HSE06 gives the C–vacancy complex (C_N–V_N) in sinoite (Si2N2O) (charge -1, spin 1/2, about C1 symmetry, nucleus: N with 3 Si at 1.69 to 1.74 Å, 1.72 Å from the atom with the most spin) a site-projected net spin of p character (PAW sphere) of 0.019 electrons.
HSE06 on r2SCAN geometries gives a Zn atom (bonded to 4 O; 2.91 Å from the defect) at an O vacancy (charge +2; the missing O was bonded to 2 Ga and 1 Zn; nearest metals Zn at 1.8 Å, Ga at 2.2 Å, Ga at 2.3 Å, Zn at 2.9 Å and Zn at 3.4 Å) in amorphous InGaZnO4 (remark: such values missed their lab check; a learned potential made the glass) a QCC C_Q for Zn-67 of -21.1 MHz.
r2SCAN+rVV10 predicts that a surface N atom (bonded to H and Si, and to Si of the adsorbate; donating an H bond to N; level with the adsorbate-free surface's top heavy atom) beside the adsorbed product of the step N-H* + SiMe3Cl → N-SiMe2Cl* + CH4 on β-Si3N4(0001) (6.0 NH2/nm², 6.0 NH/nm²) (surface coverage 0.67 nm⁻²) (remark: the product may have lower forms) has a length of the N–H bond of 1.03 Å, a length of the N–Si bond of 1.72 Å, a N(surface)-Si(adsorbate) bond distance of 1.70 Å and a H···acceptor distance of the hydrogen bond donated to N of 1.83 Å.
r2SCAN+rVV10 predicts that a single HF molecule on pristine unsupported hexagonal BL SiO2 (activated complex for permeation) (remark: within the noise) has a magnitude of the imaginary frequency along the path for a fixed sheet of 89 cm^-1.